crystal	space group	system	method	result
YAu2Sn	P63/mmc	197Au nuclear gamma resonance (NGR) spectrum	r2SCAN meta-GGA	nuclear quadrupole splitting of Au -0.52 mm/s; electric field gradient V_zz at Au -4.94 ×10²¹ V/m²; quadrupole asymmetry parameter for gold 0.00
Ba2NiIrIn4	Amm2	193Ir nuclear gamma resonance (NGR) spectrum	r2SCAN meta-GGA	nuclear quadrupole splitting of Ir 3.18 mm/s; electric field gradient V_zz at Ir 20.6 ×10²¹ V/m²; quadrupole asymmetry parameter for iridium 0.03
AgAuBi	P4/nmm	197Au nuclear gamma resonance (NGR) spectrum	r2SCAN meta-GGA	nuclear quadrupole splitting of Au -0.04 mm/s
ScIrPdGa	I-4m2	193Ir nuclear gamma resonance (NGR) spectrum	r2SCAN meta-GGA	nuclear quadrupole splitting of Ir 1.13 mm/s; electric field gradient V_zz at Ir 7.34 ×10²¹ V/m²; quadrupole asymmetry parameter for iridium 0.00
Hf4AuAl3	Pmm2	197Au nuclear gamma resonance (NGR) spectrum	r2SCAN meta-GGA	nuclear quadrupole splitting of Au 4.07 mm/s; electric field gradient V_zz at Au 38.4 ×10²¹ V/m²; quadrupole asymmetry parameter for gold 0.00
Nb5Ir	Cmmm	193Ir nuclear gamma resonance (NGR) spectrum	r2SCAN meta-GGA	nuclear quadrupole splitting of Ir 1.42 mm/s; electric field gradient V_zz at Ir 8.49 ×10²¹ V/m²; quadrupole asymmetry parameter for iridium 0.73
Au2Bi	I4/mmm	197Au nuclear gamma resonance (NGR) spectrum	r2SCAN meta-GGA	nuclear quadrupole splitting of Au 0.38 mm/s; electric field gradient V_zz at Au 3.63 ×10²¹ V/m²; quadrupole asymmetry parameter for gold 0.00
La3Au2In4	C2/m	197Au nuclear gamma resonance (NGR) spectrum	r2SCAN meta-GGA	nuclear quadrupole splitting of Au 4.02 mm/s; electric field gradient V_zz at Au 37.7 ×10²¹ V/m²; quadrupole asymmetry parameter for gold 0.17
Sr2AuGaN	P21/m	197Au Mössbauer spectrum	r2SCAN meta-GGA	nuclear quadrupole splitting of Au 3.33 mm/s; electric field gradient V_zz at Au 30.8 ×10²¹ V/m²; quadrupole asymmetry parameter for gold 0.34
NaLiIrF6	P-31c	193Ir nuclear gamma resonance (NGR) spectrum	r2SCAN meta-GGA	nuclear quadrupole splitting of Ir 6.96 mm/s; electric field gradient V_zz at Ir 45.1 ×10²¹ V/m²; quadrupole asymmetry parameter for iridium 0.00
Ag2PbAuCl6	P-1	197Au Mössbauer spectrum	r²SCAN+rVV10	nuclear quadrupole splitting of Au 0.46 mm/s; electric field gradient V_zz at Au 3.75 ×10²¹ V/m²; quadrupole asymmetry parameter for gold 1
AuSbBr4	C2/c	197Au nuclear gamma resonance (NGR) spectrum	r²SCAN+rVV10	nuclear quadrupole splitting of Au -3.91 mm/s; electric field gradient V_zz at Au -36.9 ×10²¹ V/m²; quadrupole asymmetry parameter for gold 0.04